At the r2SCAN+rVV10 with HSE06 band edges level, an I4/mmm NbGa₃(001)/Fm3̄m GeTe(100) stack (remark: this method failed a lab check: a barrier's change between two metals on one substrate) shows an electron barrier of 0.420 eV and a hole barrier of -0.139 eV.

According to r2SCAN+rVV10 with HSE06 band edges, a Fm3̄m Au(100)/Fm3̄m CaSe(100) stack (remark: this method failed a lab check: a barrier's change between two metals on one substrate) has an electron barrier of 1.37 eV and a hole barrier of 1.47 eV.

According to r2SCAN+rVV10 with HSE06 band edges, Fddd TiGe2(010) on P63/mmc MoS2(0001) (remark: this method failed a lab check: a barrier's change between two metals on one substrate) has an electron barrier of 0.420 eV and a hole barrier of 1.03 eV.

According to r2SCAN with HSE06 band edges, Sc on AlSb(110) (remark: this method failed a lab check: a barrier's change between two contacts on one III–V crystal; this method failed a lab check: a barrier's change between two nitrides or other such compounds on Si or Ge) has an electron barrier of 0.638 eV and a hole barrier of 0.933 eV.

At the r2SCAN+rVV10 with HSE06 band edges level, the Zn(0001)–ML ZrS₂ interface (remark: this method failed a lab check: a barrier's change between two contacts, against spectra) shows an electron barrier of 0.317 eV and a hole barrier of 1.67 eV.

At the r2SCAN+rVV10 with HSE06 band edges level, P63mc MoN(10-10) on P-4m2 InGaP2(001) [zincblende (100)] (remark: this method failed a lab check: a barrier's change between two metals on one substrate) shows an electron barrier of 1.11 eV and a hole barrier of 0.668 eV.

At the r2SCAN+rVV10 with HSE06 band edges level, a Fm3̄m Rh(100)/Pm3̄m Sr₃BiN(100) stack, coincidence cell 2 (remark: this method failed a lab check: a barrier's change between two metals on one substrate) shows an electron barrier of 0.282 eV.

At the r2SCAN+rVV10 with HSE06 band edges level, Pd(111) on a CaSnO₃(001) substrate shows an electron barrier of 1.22 eV.

Experiment gives ScAs on GaAs a Schottky barrier for electrons of 0.81 eV (approximate; depends on GaAs orientation and deposition). At the r2SCAN with HSE06 band edges level, ScAs on GaAs(110) (remark: this method failed a lab check: a barrier's change between two contacts on one III–V crystal; this method failed a lab check: a barrier's change between two nitrides or other such compounds on Si or Ge) shows an electron barrier of 0.816 eV and a hole barrier of 0.410 eV.

At the r2SCAN+rVV10 with HSE06 band edges level, a Pm3̄m MgPd(100)/P3̄m1 CaMg₂Bi₂(0001) stack (remark: this method failed a lab check: a barrier's change between two metals on one substrate) shows an electron barrier of 0.687 eV.

At the r2SCAN+rVV10 with HSE06 band edges level, a Fm3̄m Au(100)/P4/nmm NaMgAs(001) stack (remark: this method failed a lab check: a barrier's change between two metals on one substrate) shows an electron barrier of 0.528 eV and a hole barrier of 1.23 eV.

At the r2SCAN+rVV10 with HSE06 band edges level, a Fm3̄m Au(100)/P6₃/mmc YCuO₂(112̄0) stack (remark: this method failed a lab check: a barrier's change between two metals on one substrate) shows an electron barrier of 2.68 eV and a hole barrier of 1.25 eV.

At the r2SCAN+rVV10 with HSE06 band edges level, a Fm3̄m Pt(111)/R3̄m AgInO₂(011̄2) stack (remark: this method failed a lab check: a barrier's change between two metals on one substrate) shows an electron barrier of 0.311 eV and a hole barrier of 1.31 eV.

At the r2SCAN+rVV10 with HSE06 band edges level, P-31m Ta2N(10-10) on I-43d Bi4Si3O12(100) (remark: this method failed a lab check: a barrier's change between two metals on one substrate) shows an electron barrier of 2.08 eV and a hole barrier of 2.76 eV.

At the r2SCAN+rVV10 with HSE06 band edges level, P42/mnm TaO2(110) on P-3m1 Pd3P2S8(0001) (remark: this method failed a lab check: a barrier's change between two metals on one substrate) shows an electron barrier of 0.769 eV and a hole barrier of 1.75 eV.

According to r2SCAN+rVV10 with HSE06 band edges, Pm-3m BaMoO3(111) on P63/mmc MoSe2(0001) (remark: this method failed a lab check: a barrier's change between two metals on one substrate) has an electron barrier of 0.344 eV and a hole barrier of 1.06 eV.